Simulation summary

At the DFT (r2SCAN) level, the (11-20) surface of Sc4Zn3Al (R-3m) (9.4 Å film) shows an average nearest-neighbor distance of 2.844 Å, a slab thickness d between the centres of the outermost atoms of 7.322 Å and a shortest interatomic distance of 2.792 Å.